DFT results

formula  space group  case  theory  remark  result  measured
Ba3NP  Pm-3m, cubic  fixed Sr3NP cell  DFT (PBEsol)  -  lowest optical phonon at the zone centre (negative if imaginary) -441.1 cm⁻¹  -
alpha′-Ag3In  -  -  r2SCAN meta-GGA  -  lowest optical phonon at the zone centre (negative if imaginary) 90.13 cm⁻¹  -
TaSi2CGe2  P3m1, trigonal  -  PET-OMat-S (machine-learned potential)  -  lowest optical phonon at the zone centre (negative if imaginary) -49.95 cm⁻¹  -
AgCuIn  R3m, rhombohedral  -  PET-OMAD-S (machine-learned potential)  -  lowest optical phonon at the zone centre (negative if imaginary) 79.09 cm⁻¹  -
MgAl2S2Se2  R-3m, rhombohedral  -0.8% (0001) biaxial strain  PBE+D3(BJ)  -  lowest optical phonon at the zone centre (negative if imaginary) 40.73 cm⁻¹  -
LaAlO3  I4/mcm  -  DFT (PBE)  -  lowest optical phonon at the zone centre (negative if imaginary) -47.66 cm⁻¹; mean electronic relative permittivity 4.714  LaAlO3 (phase not stated): electronic permittivity 4
Cd2AsCl  P3m1  -  PW91  -  lowest optical phonon at the zone centre (negative if imaginary) 28.24 cm⁻¹  -
ReAu2Cl6  R-3, rhombohedral  -  rVV10  not the ground state  lowest optical phonon at the zone centre (negative if imaginary) 36.50 cm⁻¹  -
cubic perovskite GeTiO3  -  -  DFT (PBE)  -  lowest optical phonon at the zone centre (negative if imaginary) -235.2 cm⁻¹; mean electronic relative permittivity 9.654; long-wavelength refractive index (mean over directions) 3.107; birefringence (extraordinary less ordinary index) 0.000  -
ordered Ta0.5Nb0.5O2  Cmmm, orthorhombic  -  MACE-MPA-0 (machine-learned potential)  -  lowest optical phonon at the zone centre (negative if imaginary) 86.38 cm⁻¹  -
ordered BaZr0.5Ti0.5O3  P4mm, tetragonal  (110) plane strained biaxially by -3%, remaining dimensions unchanged  PET-OMAD-S (machine-learned potential)  -  lowest optical phonon at the zone centre (negative if imaginary) 101.5 cm⁻¹  -
HfTa2  Fd-3m  -  DFT (PBE)  -  lowest optical phonon at the zone centre (negative if imaginary) -28.30 cm⁻¹  -
WCrGe2Si2  Amm2  -  MACE-MPA-0 (machine-learned potential)  -  lowest optical phonon at the zone centre (negative if imaginary) 133.3 cm⁻¹  -
ordered PtSe0.5Te0.5  -  isolated sheet, fixed Pt2STe cell  DFT-LDA  -  lowest optical phonon at the zone centre (negative if imaginary) 100.7 cm⁻¹  -
ordered Ga0.8Al0.2As  I-4m2, tetragonal  -  PET-MAD-S 1.6 (machine-learned potential)  -  lowest optical phonon at the zone centre (negative if imaginary) 61.14 cm⁻¹  -
ordered W0.75Mo0.25S2  P-6m2, hexagonal  -3% (0001) biaxial strain  PBE+D3(BJ)  -  lowest optical phonon at the zone centre (negative if imaginary) 21.46 cm⁻¹; mean electronic relative permittivity 11.82; long-wavelength refractive index (mean over directions) 3.438  -